Computed values

Formula; System; Theory; Remark; Result
P at the Σ13 (320)[001] symmetric tilt grain boundary in fcc Cu; one solute atom per 0.69 nm²; PBEsol; only its sign in r2SCAN was checked against measurements; Rice-Wang ΔW_sep per solute, no solute migration to a better surface site after cleavage (< 0 embrittling) -0.45 eV
Mn-for-Ti substitutional defect at the coincidence heterointerface between C54 TiSi₂(001) and Si-terminated 3C-SiC(111); one solute in every 0.59 nm², 3:7 surface cells coincident, 10.7° twist, SiC lattice strained by 1.6% and 1%, axes ordered from a (shortest) to c (longest); PBEsol; "the same calculation in r2SCAN missed its lab check; an idealized interface, with no sites tried inside the SiC; includes a transfer of charge that parted faces wouldn't have"; free-surface minus interface segregation energy per solute atom (Rice-Wang, negative = embrittling), with the solute on the SiC fracture surface 1.98 eV
interstitial C at the metastable form of the coincidence interface of Si-terminated NiSi2(111) with O-terminated α-quartz SiO2(0001); one solute per 0.88 nm² of interface, lattice-matched at 7:4 surface cells with a 19.1° twist, mismatch strain of 2.4% and 2.4% taken up by SiO₂; PBEsol; "the same calculation in r2SCAN missed its lab check; an idealized interface, with no sites tried inside the SiO2; the partner has distorted; the clean interface may be only metastable; the conductor would break within itself first; the fracture surfaces are metastable; the bare oxygen-rich face may have a lower form"; free-surface minus interface segregation energy per solute atom (Rice-Wang, negative = embrittling), with the solute on the NiSi₂ fracture surface -0.40 eV
Ru on the W site at the coincidence interface between tetragonal WSi₂(110) and Ti-terminated TiN(111); one solute per 0.71 nm² of interface, lattice-matched at 4:9 surface cells with a 0.2° twist, mismatch strain of 1.2% and 0.4% taken up by TiN; RPBE; "the same calculation in r2SCAN missed its lab check; an idealized interface, with no sites tried inside the TiN; the conductor would break within itself first"; free-surface minus interface segregation energy per solute atom (Rice-Wang, negative = embrittling), with the solute on the TiN fracture surface 1.92 eV
Cl in hcp Ru at the symmetric tilt grain boundary with boundary plane (202̄1) and rotation axis [12̄10]; one impurity atom per 0.72 nm²; PBEsol; only its sign in r2SCAN was checked against measurements; Rice-Wang change in work of separation per solute atom, solute at its most stable site on either fracture surface (negative if embrittling) -4.87 eV
Mn-for-Ni substitution at the Σ7 (321)[1̄11] STGB of CsCl-type NiAl; one impurity atom per 0.92 nm²; PBEsol; not checked against measurements; Rice-Wang change in work of separation per solute atom, solute at its most stable site on either fracture surface (negative if embrittling) 0.15 eV
F at the coincidence interface of Ir(111) with N-terminated wurtzite AlN(000-1); one solute atom per 0.77 nm², matched at 4:3 surface cells, rotated by 30°, AlN strained by 1% and 1%; RPBE; "the same calculation in r2SCAN missed its lab check; an idealized interface, with no sites tried inside the AlN; a lower, rearranged form isn't counted; a lower, rearranged form on a fracture surface isn't counted; the fracture surfaces are metastable"; Rice-Wang change in work of separation per solute atom, solute on the Ir fracture surface (negative if embrittling) -1.89 eV
interstitial O at the Σ3 (112)[1-10] symmetric tilt grain boundary in L12 Al3Sc; one impurity atom per 1.64 nm²; r2SCAN; "not checked against measurements; the host has moments that may be an artifact; the cut leaves faces that lie above the crystal's plain ones"; "Rice-Wang change in work of separation per solute atom, solute at its most stable site on either fracture surface (negative if embrittling) -1.25 eV; ΔW_sep (solute at its lowest-energy fracture-surface site) -0.12 J m-2; surface segregation energy from an interstitial site in bulk Al₃Sc, solute at its most stable site on either fracture surface (negative if bound) -2.46 eV"
Al atom replacing Mo at the coincident-lattice interface between tetragonal MoSi₂(110) and the O-terminated (0001) face of α-quartz SiO₂; one solute per 1.59 nm² of interface, lattice-matched at 9:7 surface cells with a 19° twist, mismatch strain of 4.4% and 4% taken up by SiO₂; r2SCAN; "this method missed its lab check; an idealized interface, with no sites tried inside the SiO2; the partner has distorted; the conductor would break within itself first; the fracture surfaces are metastable; the bare oxygen-rich face may have a lower form"; "free-surface minus interface segregation energy per solute atom (Rice-Wang, negative = embrittling), with the solute on the MoSi₂ fracture surface -0.47 eV; change in Griffith work of interfacial separation due to the solute, per unit area, solute on the MoSi₂ free surface after cleavage -0.05 J m-2"
H segregant at the coincidence interface between Cu(111) and β-Si₃N₄(0001); one solute per 0.50 nm² of interface, lattice-matched at 9:1 surface cells with a 0° twist, mismatch strain of -0.3% and -0.3% taken up by Si₃N₄; RPBE; "the same calculation in r2SCAN missed its lab check; an idealized interface, with no sites tried inside the Si3N4; the conductor would break within itself first; the fracture surfaces are metastable; holds only for this coverage, as the guest rebuilds the face; includes a transfer of charge that parted faces wouldn't have"; free-surface minus interface segregation energy per solute atom (Rice-Wang, negative = embrittling), with the solute on the Si₃N₄ fracture surface -1.11 eV
H at the Σ13 (510)[001] symmetric tilt grain boundary in bcc W; one impurity atom per 0.77 nm²; r2SCAN; only its sign was checked against measurements; "Rice-Wang change in work of separation per solute atom, solute at its most stable site on either fracture surface (negative if embrittling) -0.63 eV; ΔW_sep (solute at its lowest-energy fracture-surface site) -0.13 J m-2"
interstitial H at the metastable form of the coincidence interface of Al-terminated θ-CuAl2(001) with Ta-terminated WC-type TaN(0001); one solute atom per 1.08 nm², matched at 3:15 surface cells, rotated by 15°, TaN strained by 0.1% and -3.7%; r2SCAN; "this method missed its lab check; an idealized interface, with no sites tried inside the TaN; the clean interface may be only metastable; the fracture surfaces are metastable; the host has moments that may be an artifact; the conductor would break within itself first"; "free-surface minus interface segregation energy per solute atom (Rice-Wang, negative = embrittling), with the solute on the CuAl₂ fracture surface -0.48 eV; change in Griffith work of interfacial separation due to the solute, per unit area, solute on the CuAl₂ free surface after cleavage -0.07 J m-2"
Ga-segregated Mo(001)/TiN(001) coincidence interface; one solute per 0.79 nm² of interface, lattice-matched at 8:9 surface cells with a 45° twist, mismatch strain of -0.7% and -0.7% taken up by TiN; PBEsol; "the same calculation in r2SCAN missed its lab check; an idealized interface, with no sites tried inside the TiN"; Rice-Wang change in work of separation per solute atom, solute on the Mo fracture surface (negative if embrittling) -0.28 eV
F at the Σ11 (113)[1-10] symmetric tilt grain boundary in fcc Au; one solute atom per 0.71 nm²; r2SCAN; only its sign was checked against measurements; "Rice-Wang change in work of separation per solute atom, solute at its most stable site on either fracture surface (negative if embrittling) -1.07 eV; ΔW_sep (solute at its lowest-energy fracture-surface site) -0.24 J m-2"
Mg at the Σ13 (510)[001] symmetric tilt grain boundary in fcc Al; one solute atom per 1.22 nm²; RPBE; only its sign in r2SCAN was checked against measurements; Rice-Wang ΔW_sep per solute, no solute migration to a better surface site after cleavage (< 0 embrittling) 0.26 eV
Zr at the coincidence interface of Mo(110) with Ta-terminated WC-type TaN(0001); one solute atom per 1.05 nm², matched at 15:14 surface cells, rotated by 0.4°, TaN strained by 1.4% and -0.7%; r2SCAN; "this method missed its lab check; an idealized interface, with no sites tried inside the TaN; the host has moments that may be an artifact"; "Rice-Wang change in work of separation per solute atom, solute on the Mo fracture surface (negative if embrittling) -1.13 eV; change in work of separation per unit area (solute on the Mo fracture surface) -0.17 J m-2"